{"formula": "Pt (110) (Fm-3m)/CdBr2 (0001) (P63mc) [4H polytype] junction", "xc": "r²SCAN+rVV10", "shortest nearest-neighbour distance across the interface [Å]": 2.66, "interface dipole barrier [eV]": 0.993}
{"formula": "Ir (001)/TiO2 (101) (rutile structure) interface", "xc": "r²SCAN+rVV10", "interfacial spacing d [Å]": 1.53}
{"formula": "W(110) on ZnO(11−20) (wurtzite structure)", "xc": "r²SCAN+rVV10 with HSE06 band edges", "Schottky barrier height for electrons [eV]": -0.165, "observed": "W on ZnO: Schottky barrier for electrons 0.49 eV ((0001) face, UV ozone cleaned, air exposed; ideality factor 3.2, I-V)"}
{"formula": "film of KH (100) (Fm-3m) on Sc2O3 (110) (Ia-3)", "xc": "r²SCAN+rVV10 with HSE06 band edges", "Ev(KH) - Ev(Sc2O3) [eV]": 0.870, "Ec(KH) - Ec(Sc2O3) [eV]": -0.309}
{"formula": "film of LiBr (110) (Fm-3m) on Ga2AsP (100) (P-4m2) [zincblende (110)], fit 3", "xc": "r²SCAN+rVV10 with HSE06 band edges", "Ev(LiBr) - Ev(Ga2AsP) [eV]": -2.74, "Ec(LiBr) - Ec(Ga2AsP) [eV]": 1.63}
{"formula": "Mo (110) (Im-3m)/CuAlS2 (101) (I-42d) junction", "xc": "r²SCAN+rVV10", "remark": "this method failed a lab check: work of separation", "separation work [J m-2]": 2.13}
{"formula": "Al5C3N (0001) (P63/mmc)/GaN (111)A (F-43m) junction", "xc": "r²SCAN+rVV10", "separation work [J m-2]": 2.55, "shortest nearest-neighbour distance across the interface [Å]": 2.04, "interface dipole barrier [eV]": -0.264}
{"formula": "trigonal SrLa4AcGa5HfO18", "sg": "P3, trigonal", "xc": "HSE06", "calculated bandgap energy [eV]": 5.6}
{"formula": "tetragonal TiWC2", "sg": "P4/mmm, tetragonal", "case": "partner: MgO(001)", "xc": "r²SCAN+rVV10", "W_adh with MgO(001) (DFT, r²SCAN+rVV10) [J m-2]": 2.12}
{"formula": "BaPt electrode on amorphous SiO2", "xc": "r2SCAN", "remark": "a learned potential made the glass", "eWF [eV]": 2.86, "work function of the separated electrode [eV]": 2.25, "unrelaxed interfacial separation energy per unit area [J m-2]": 1.44}
{"formula": "Fm-3m Pt(110) on F-43m BAs(110)", "xc": "r²SCAN+rVV10", "remark": "this method failed a lab check: work of separation", "separation work [J m-2]": 3.35}
{"formula": "GaAs (110)/AuGa2 interface", "xc": "r2SCAN", "areal energy density of the interface [J m-2]": 1.02}
{"formula": "orthorhombic In3Zr4SnTe4", "sg": "Pmmm, orthorhombic", "xc": "r²SCAN+rVV10", "W_adh with SrTiO3(001) (DFT, r²SCAN+rVV10) [J m-2]": 0.50, "adhesion-to-cohesion ratio for contact with SrTiO3(001) at the r²SCAN-rVV10 level": 0.38}
{"formula": "amorphous Al0.5La0.5O0.91N0.39 on GaN", "xc": "dielectric-dependent PBE0", "remark": "a learned potential made the glass", "calculated insulator bandgap Eg [eV]": 4.23}
{"formula": "cubic Zr2OsZn", "sg": "Fm-3m, cubic", "xc": "r2SCAN", "crystal density [g/cm^3]": 10.08, "E_compound − E_competing phases [meV/atom]": 71, "cohesive energy Ec [eV atom⁻¹]": 5.65, "density of states at the Fermi level [per eV per atom]": 0.51}
{"formula": "olivine-type Mg2GeS4", "xc": "r2SCAN", "bulk modulus B0 [GPa]": 58}